Simulation summary

Task: estimate the DFT-r2SCAN result for orthorhombic InI (indium(I) iodide) (Cmcm) (+1.6% uniaxial strain along [010]).
Answer: mh* (harmonic average over directions) 0.282 mₑ, energy relative to the unstrained structure 0.660 meV/atom and σ_uniaxial (tensile > 0) 0.362 GPa

Task: estimate the mBJ result for rhombohedral Pb₂ZrTiO₆ (PZT 50/50) (R3m) (-1% biaxial strain in the (0001) plane).
Answer: mh* (harmonic average over directions) 0.733 mₑ

Q: What does DFT-PBE give for Hf2ZrSnO8 (Cmmm)?
A: The mh* (harmonic average over directions) is 1.933 mₑ.

Q: What does DFT (LDA) give for hexagonal Cs₂Se (cesium selenide) (P6₃/mmc) (at 2 GPa) (remark: doubtful)?
A: The mh* (harmonic average over directions) is 0.660 mₑ.

Task: estimate the DFT (LDA) result for orthorhombic Cu₂AlGaO₄ (Imm2) (-1% biaxial strain in the (001) plane) (remark: doubtful).
Answer: mh* (harmonic average over directions) 2.297 mₑ

Q: What does DFT-PBE give for orthorhombic HfZrSe₄ (Pmmn) (remark: doubtful: the gap is so narrow that the bands may be inverted)?
A: The mh* (harmonic average over directions) is 0.262 mₑ.

Q: What does TPSS give for tetragonal MgLaAlO₄ (I4mm)?
A: The mh* (harmonic average over directions) is 1.931 mₑ.

Task: estimate the DFT-PBE result for monoclinic NaYC₂O₆ (C2) (-1.6% uniaxial strain along [100]).
Answer: mh* (harmonic average over directions) 3.663 mₑ, energy relative to the unstrained structure 1.027 meV/atom and σ_uniaxial (tensile > 0) -1.437 GPa

Task: estimate the DFT (LDA) result for cubic strontium stannate (Pm3̄m) (+1% uniaxial strain along [111]).
Answer: mh* (harmonic average over directions) 1.085 mₑ

Q: What does DFT-PBE give for tetragonal NbAsO₅ (niobium oxide arsenate) (P4/nmm) (+2% uniaxial strain along [110]) (remark: doubtful)?
A: The mh* (harmonic average over directions) is 2.096 mₑ.

Task: estimate the RPBE result for cubic Cs3Sb (Fm-3m) (+2.4% uniaxial strain along [110], other dimensions held) (remark: doubtful).
Answer: mh* (harmonic average over directions) 0.778 mₑ

Q: What does DFT-PBE give for ScAl3O6 (P-3m1)?
A: The mh* (harmonic average over directions) is 0.819 mₑ.

Task: estimate the DFT-PBEsol result for orthorhombic SnSi₃O₈ (Cmmm).
Answer: mh* (harmonic average over directions) 1.330 mₑ

Q: What does DFT-PBE give for trigonal Ba₂SrZr₂SnO₉ (P3m1) (-1% biaxial strain in the (0001) plane) (remark: doubtful)?
A: The mh* (harmonic average over directions) is 1.184 mₑ.

Q: What does PBE+D3 give for rhombohedral LuTlPI (R3m)?
A: The mh* (harmonic average over directions) is 0.459 mₑ.

Q: What does DFT-r2SCAN give for monoclinic HfGe₂Si₃N₈ (Pm) (remark: doubtful)?
A: The mh* (harmonic average over directions) is 1.421 mₑ.